Formula; Space group; Case; Theory; Remark; Result
Cs₂CuAgPo₂; P4̄m2; -; GGA-PBEsol; -; highest zone-centre vibration of the computed cell 112.0 cm⁻¹
Sr₂SeS₂; C2/m; -; r2SCAN+D4; -; electron effective mass 0.36 m_e
Lu₂C₃N₆; R3̄c; -; LDA; -; calculated band gap 3.9 eV
Cd₃ZnTe₄; Amm2; -3% uniaxial deformation along [100]; bond-order (force field); -; volume 32 Å³/atom
Hf₆NiPt; Pm3̄; -; GGA-PBEsol; -; formation energy -0.3 eV/atom
V₄Mo; R3̄m; 12 GPa; PET-OMAD-S (machine-learned potential); without LO-TO splitting; highest zone-center phonon 285 cm-1
MgBe₂Zn₂Te₅; R3m; -; r²SCAN; -; "density 4.960 g/cm³; mean distance to the nearest neighbour 2.554 Å; lattice constant a 4.231 Å; lattice constant c 52.55 Å; mean distance from the Te site to its first shell of neighbours 2.588 Å"
MnAl; P4/mmm; 10 GPa; HSE; doubtful; volume 14 Å³/atom
ScZrIn; I4mm; -; HSE; -; formation energy -0.4 eV/atom
BaYNO; P4/mmm; -; HSE; -; volume 18 Å³/atom
Sn₃HfO₈; C2/m; -; PET-OMat-S (machine-learned potential); -; volume 13 Å³/atom
RbCsPb2As2; C2/m; -; GGA-PBEsol; doubtful: it relaxed to a cell whose proportions differ from the given one's by over 8%; lowest optical phonon at the zone centre (negative if imaginary) 31.86 cm⁻¹